Calculated properties

DD-r2SCANH with spin-orbit coupling gives zircon-type LuPO4 [I41/amd] an excess of the least direct gap over the band gap by DD-r2SCANH of 0.00 eV.
HSE06 gives Be7N2O4 [P6_3/mmc, #194] a calculated least direct gap of 6.70 eV.
r²SCAN predicts that GeRh2Y3 [Immm, #71] has a volume of 21 Å³/atom.
r²SCAN predicts that Fe5V3Zn2 [P4/mmm, #123] has an energy of formation of -0.1 eV/atom.
diffusion Monte Carlo on cohesion (with LDA's fixed nodes) gives cubic antiperovskite Mg3NSb a cohesive energy by diffusion Monte Carlo of 3.12 eV per atom.
r2SCAN+rVV10 gives BiIr2O7 [Aea2, #41] a density of 9.16 g/cm³, an energy above competing phases of 31 meV/atom, a cohesive energy of 4.70 eV/atom and a states at Fermi level of 0.34 per eV per atom.
r²SCAN predicts that Ir3O10V2 [P4_2/mnm, #136] has a calculated band gap of 0.0 eV.
HSE06 gives RbAlSiTe4 [I222] a calculated band gap of 1.9 eV.